{"compound": "CrB-type NiB(110)/tetragonal BaWO₄(001) interface", "method": "r2SCAN+rVV10 with HSE06 band edges", "remark": "this method failed a lab check: a barrier's change between two metals on one substrate", "electron Schottky barrier [eV]": 1.95, "hole Schottky barrier [eV]": 4.27}
{"compound": "cubic YPd₃(111)/rhombohedral CaSnF₆(011̄2) interface", "method": "r2SCAN+rVV10 with HSE06 band edges", "remark": "this method failed a lab check: a barrier's change between two metals on one substrate", "electron Schottky barrier [eV]": 0.996, "hole Schottky barrier [eV]": 6.97}